formula; symmetry; method; m_e* [m₀]
orthorhombic RbKAuSb; Ama2; LDA; 0.39
trigonal RbHgAlF6; P312; r2SCAN; 0.84
tetragonal SrZrO2Se; P4mm; TASK; 0.50
tetragonal NaLiS; P4/nmm; LDA; 0.31